Formula; Space group; System; Functional; Remark; Result
monoclinic ZrO2; P21/c; interstitial N, net spin 1 μB at charge -2 and 0 μB at charge -3; r2SCAN; "one charge is never the lowest (negative U); such energies were too low in their lab check"; "vertical optical emission energy, conduction band to defect, charge -2 before capture 0.36 eV; optical ionization energy (vertical) for electron detrapping from charge -3 3.47 eV"
diamond cubic elemental silicon; -; substitutional In dopant adjacent to a substitutional S dopant, net spin 0 μB at charge +1 and 1 μB at charge 0; DD-r²SCAN; such values missed their lab check; "vertical optical emission energy, conduction band to defect, charge +1 before capture 0.22 eV; optical ionization energy (vertical) for electron detrapping from charge 0 0.32 eV; photon energy of vertical emission on hole capture at charge 0, if radiative 0.83 eV; optical ionization energy (vertical) for hole detrapping from charge +1 0.93 eV"
beta-trisilicon tetranitride; -; substitutional C on the Si site, net spin 1 μB at charge +1 and 0 μB at charge 0; r2SCAN; "one charge would lose its carrier to a band; such energies were too low in their lab check"; "vertical optical emission energy, conduction band to defect, charge +1 before capture 3.51 eV; optical ionization energy (vertical) for hole detrapping from charge +1 1.48 eV"
ferroelectric orthorhombic hafnium(IV) oxide; -; substitutional Sc on the Hf site, net spin 1 μB at charge 0 and 0 μB at charge -1; r2SCAN; "the same atoms are lower as another defect; such energies were too low in their lab check"; "vertical optical emission energy, conduction band to defect, charge 0 before capture 3.92 eV; optical ionization energy (vertical) for hole detrapping from charge 0 1.02 eV"
wurtzite GaN; P63mc; Zn on Ga's site next to a vacancy of N, net spin 0 μB at charge +2 and 1 μB at charge +1; r2SCAN; "one charge is never the lowest (negative U); such energies were too low in their lab check"; "vertical optical emission energy, conduction band to defect, charge +2 before capture 1.08 eV; optical ionization energy (vertical) for hole detrapping from charge +2 1.29 eV"
4H-carborundum; -; C vacancy adjacent to an interstitial H atom, on the quasi-cubic site of C, net spin 0 μB at charge +1 and 1 μB at charge 0; HISS; such values missed their lab check; "vertical optical emission energy, conduction band to defect, charge +1 before capture 0.91 eV; optical ionization energy (vertical) for electron detrapping from charge 0 1.89 eV; photon energy of vertical emission on hole capture at charge 0, if radiative 1.79 eV; optical ionization energy (vertical) for hole detrapping from charge +1 2.77 eV"
alpha-aluminum(III) oxide; R3̄c; interstitial Ag atom, net spin 1 μB at charge 0 and 0 μB at charge -1, in a metastable form at charge 0; HSE06; "one charge is never the lowest (negative U); such energies were too low in their lab check"; "vertical optical emission energy, conduction band to defect, charge 0 before capture 0.15 eV; optical ionization energy (vertical) for electron detrapping from charge -1 3.74 eV; photon energy of vertical emission on hole capture at charge -1, if radiative 4.37 eV; optical ionization energy (vertical) for hole detrapping from charge 0 7.96 eV"